crystal & symmetry & case & theory & remark & result \\
\hline
Ir$_{4}$Mg (110) surface & I4/m & film thickness 4.3 Å & HSEsol & - & work function 4.90 eV \\
NbTa$_{5}$ & R$\bar{3}$m & - & HISS & - & volume 18.4 Å³/atom \\
Zn6Se5Te & P31m & - & PET-OMAD-S (machine-learned potential) & - & elastic constant C44 22.33 GPa; Poisson's ratio (Hill average) 0.305; longitudinal speed of sound in a polycrystal 4.168 km/s; transverse speed of sound in a polycrystal 2.205 km/s; elastic Debye temperature 257.1 K \\
SrTeO$_{4}$ & C2/c & - & DFT (r2SCAN) & doubtful: it includes the strain energy of another functional's geometry & energy of formation -1.93 eV/atom \\
PtPdCaGe$_{2}$ (100) surface & I$\bar{4}$m2 & film thickness 8.6 Å & DFT (r2SCAN) & - & mean distance to the nearest neighbour 2.571 Å; distance between the film's outermost nuclei 6.868 Å; shortest distance between two atoms 2.425 Å \\
NiCoBaP$_{2}$ (100) surface & I$\bar{4}$m2 & film thickness 3.8 Å & PBEsol+DMFT & - & largest lasting moment of a d shell in the paramagnet 0.413 μB; largest instantaneous moment of a d shell 1.409 μB; mass enhancement of the quasiparticles 1.444 \\
NbTa$_{3}$C (110) surface & C2/m & film thickness 12.5 Å & DFT-PBEsol & - & surface energy 3.37 J/m2 \\
MoNb$_{2}$Hf (110) surface & P4/mmm & film thickness 9.1 Å & TM & - & work function 4.43 eV \\